Computed values

[r2SCAN] monoclinic hafnia (P2_1/c), Al_Hf–F_O pair: lowest energy found relative to the nearest-neighbour configuration for defects 3.57 Å apart in charge state 0 = 0.49 eV, lowest energy found relative to the nearest-neighbour configuration for defects 3.73 Å apart in charge state 0 = 0.50 eV, lowest energy found relative to the nearest-neighbour configuration for defects 3.92 Å apart in charge state 0 = 0.46 eV, lowest energy found relative to the nearest-neighbour configuration for defects 4.28 Å apart in charge state 0 = 0.42 eV, lowest energy found relative to the nearest-neighbour configuration for defects 4.52 Å apart in charge state 0 = 0.46 eV, lowest energy found relative to the nearest-neighbour configuration for defects 4.77 Å apart in charge state 0 = 0.47 eV
[r2SCAN] 4H-silicon carbide, B_C–P_C pair: lowest energy found relative to the nearest-neighbour configuration for defects 4.35 Å apart in charge state 0 = 0.15 eV, lowest energy found relative to the nearest-neighbour configuration for defects 4.36 Å apart in charge state 0 = 0.13 eV